Calculated properties

C$_{20}$H$_{32}$Ag$_{2}$N$_{6}$O$_{6}$P$_{2}$ (No. 2)
functional: r²SCAN+rVV10
formation energy: -0.24 eV/atom

Mn$_{7}$O$_{48}$P$_{12}$Sb (No. 1)
functional: r²SCAN+U
formation energy: -2.09 eV/atom

Hf$_{4}$InN$_{2}$Sn (No. 187)
functional: r²SCAN
formation energy: -1.11 eV/atom

Mg16Al12S (R3m)
functional: r²SCAN
formation energy: -0.03 eV/atom

Br$_{6}$CoZn$_{2}$ (No. 72)
functional: r²SCAN+U+rVV10
formation energy: -0.86 eV/atom

Gd2In (P63/mmc)
functional: r²SCAN
formation energy: -0.48 eV/atom

BaNpO$_{8}$P$_{2}$ (No. 15)
functional: r²SCAN+U
formation energy: -3.15 eV/atom

AuK$_{5}$O$_{2}$ (No. 63)
functional: r²SCAN+rVV10
formation energy: -0.89 eV/atom

Ag$_{2}$Cu$_{3}$Pd$_{6}$ (No. 166)
functional: r²SCAN
formation energy: -0.06 eV/atom

rubidium astatide (RbAt) (No. 225)
functional: r²SCAN+rVV10
formation energy: -1.51 eV/atom

Cu$_{3}$SiZn$_{2}$ (No. 194)
functional: r²SCAN
formation energy: -0.02 eV/atom

Nb$_{6}$NiPd (No. 139)
functional: r²SCAN
formation energy: -0.05 eV/atom

Ba3Sr3AgZn2 (P-62m)
functional: r²SCAN
formation energy: -0.09 eV/atom

Ti$_{7}$Zn (No. 139)
functional: r²SCAN
formation energy: -0.02 eV/atom

BiIn$_{5}$La$_{6}$ (No. 71)
functional: r²SCAN
formation energy: -0.69 eV/atom

Al$_{3}$AmO$_{7}$Sr (No. 35)
functional: r²SCAN
formation energy: -3.31 eV/atom

I$_{5}$Rb$_{4}$Tl (No. 71)
functional: r²SCAN+rVV10
formation energy: -1.51 eV/atom

BaCsO$_{4}$U (No. 107)
functional: r²SCAN+U
formation energy: -3.10 eV/atom

ScRhPdCu (Pmmm)
functional: r²SCAN
formation energy: -0.67 eV/atom

Be$_{5}$Co (No. 216)
functional: r²SCAN
formation energy: -0.14 eV/atom

Rb2NaGaI4 (P2/m)
functional: r²SCAN+rVV10
formation energy: -1.27 eV/atom

La$_{2}$Ni$_{5}$Zn$_{5}$ (No. 47)
functional: r²SCAN
formation energy: -0.32 eV/atom

O$_{9}$Sr$_{3}$Te$_{2}$ (No. 194)
functional: r²SCAN
formation energy: -2.11 eV/atom

orthorhombic AsEu₃Se₂ (Immm)
functional: r²SCAN+rVV10
formation energy: -2.07 eV/atom

IrSrZn$_{3}$ (No. 129)
functional: r²SCAN
formation energy: -0.38 eV/atom

MgTe$_{4}$Zn$_{3}$ (No. 121)
functional: r²SCAN+rVV10
formation energy: -0.64 eV/atom

B$_{6}$BaIr$_{12}$ (No. 166)
functional: r²SCAN
formation energy: -0.26 eV/atom

SrCa2LaRu (P4/mmm)
functional: r²SCAN
formation energy: -0.05 eV/atom

GdHTe (No. 187)
functional: r²SCAN
formation energy: -1.33 eV/atom

NbRu$_{2}$Sc (No. 225)
functional: r²SCAN
formation energy: -0.59 eV/atom

Ba$_{2}$Re$_{6}$S$_{11}$ (No. 167)
functional: r²SCAN
formation energy: -1.06 eV/atom

AsCl$_{2}$Gd$_{3}$S$_{5}$ (No. 9)
functional: r²SCAN
formation energy: -1.94 eV/atom